## VTiSiC3 [P3m1], at 3 GPa
HSE results
average volume per atom: 11.3 A^3/atom

## ordered Sr0.25Ba0.75S [No. 166]
GGA-PBEsol results
average volume per atom: 30.4 A^3/atom

## Hf3ZrGeSi [C2]
r²SCAN results
average volume per atom: 19.1 A^3/atom

## F3Li3MoO3 [No. 146]
PET-OMAD-S (machine-learned potential) results
average volume per atom: 10.2 A^3/atom

## ordered SbSeBr0.75Cl0.25 [No. 156]
HSE06+D3 results
average volume per atom: 29.9 A^3/atom

## NbTa5 [No. 65]
PET-OMat-S (machine-learned potential) results
average volume per atom: 18.3 A^3/atom

## MgZn3S2Te2 [Pm]
PET-OMAD-S (machine-learned potential) results
average volume per atom: 24.2 A^3/atom

## CaGa2O7P2 [No. 155]
GGA-PBEsol results
average volume per atom: 14.7 A^3/atom

## ordered Ba0.5Sr2.5MgAg2 [No. 139]
HSE results
average volume per atom: 33.8 A^3/atom

## BeCN2 [No. 119], (001) plane strained biaxially by +3%
PET-OMat-S (machine-learned potential) results
average volume per atom: 10.1 A^3/atom

## CdHg2SeTe2 [P3m1]
r2SCAN+D3(BJ) results
average volume per atom: 32.8 A^3/atom

## S2SnSr [No. 26]
rVV10 results
average volume per atom: 27.1 A^3/atom

## EuLaPd2Sb2 [No. 164]
HISS results
average volume per atom: 26.0 A^3/atom

## Co4GeMn3 [No. 139], (100) plane strained biaxially by -0.8%
HSE results
remark: doubtful
average volume per atom: 12.9 A^3/atom

## AlB2N3 [No. 36], external pressure of 4 GPa
r²SCAN results
average volume per atom: 7.1 A^3/atom

## AlRu3Ti2 [No. 123], (001) plane strained biaxially by +2.4%
r2SCAN+SOC results
average volume per atom: 14.5 A^3/atom

## Ge2PdZr [No. 129]
DFT-LDA results
average volume per atom: 16.5 A^3/atom

## Ni6Si4Ti [No. 187]
PET-OMat-S (machine-learned potential) results
average volume per atom: 12.0 A^3/atom

## CuGaAl [P4/nmm]
MACE-MPA-0 (machine-learned potential) results
average volume per atom: 16.4 A^3/atom

## ReW2 [No. 65]
GGA-PBEsol results
average volume per atom: 15.3 A^3/atom

## Ca2RhCuGa [Imm2]
GAM results
average volume per atom: 22.0 A^3/atom

## Al3MoTi2 [No. 65]
GGA-PBEsol results
average volume per atom: 15.4 A^3/atom

## CdHg2ZnTe4 [P-4m2]
PBEsol+D3(BJ) results
average volume per atom: 32.1 A^3/atom

## Cs3KAu2As2 [Pm]
optB88-vdW results
average volume per atom: 35.9 A^3/atom